DFT results

r2SCAN+rVV10 predicts that an isolated Zn adatom at the A-type step (square microfacet) of Rh(111) (remark: this method missed its lab check on metal adatoms; the slab's magnetism may be an artefact) has an adsorption energy at the base of the step, with respect to an isolated atom (negative means binding) of -3.045 eV.

DFT-PBEsol gives one adsorbed ruthenium atom at a step with a triangular microfacet (B type) on the (0001) surface of osmium (remark: the same calculation in r2SCAN+rVV10 missed its lab check on metal adatoms; functionals disagree on its spin) an adsorption energy at the base of the step, with respect to an isolated atom (negative means binding) of -7.107 eV.